DFT results

InGaZnO4 in the amorphous phase, O atom (neighbours Ga at 1.85 Å (which has 4 O), Ga at 1.95 Å (5 O), In at 2.11 Å (4 O); 2.51 Å from the defect) at an O vacancy (charge +1; the missing O was bonded to 3 In and 1 Ga; nearest metals In at 2.1 Å, In at 2.2 Å, In at 2.3 Å, Ga at 2.3 Å and Ga at 3.3 Å)
functional: HSE06 on r2SCAN geometries
remark: not checked against measurements; a learned potential made the glass; it may ionize in a larger cell; this form is never the stable one in HSE06
A_iso(¹⁷O): -67.1 MHz
smallest-magnitude principal value of the ¹⁷O hyperfine tensor: -60.6 MHz
intermediate-magnitude ¹⁷O A-tensor principal component: -60.7 MHz
largest-magnitude principal value of the ¹⁷O hyperfine tensor: -79.9 MHz